| Formula | System | Theory | Remark | Surface energy γ (mean of both faces, relative to the equally strained crystal) [J m⁻²] | E − E_bulk(monoclinic P21/c, unstrained) [meV per cation] | Bulk energy change from the unstrained monoclinic (P21/c) phase to the parent crystal at the slab's strain [meV per cation] | abs(E_vac(top face) − E_vac(bottom face)) [eV] |
|---|---|---|---|---|---|---|---|
| free-standing (100) slab of antipolar orthorhombic (Pbca) ZrO2 with 6 cation layers | indexed on a 10.1 × 5.3 × 5.1 Å cell, at +1.5% biaxial strain, bare | HSE06 on r2SCAN+rVV10 geometries | not checked against measurements | 1.65 | 554.2 | 79.7 | 0.00 |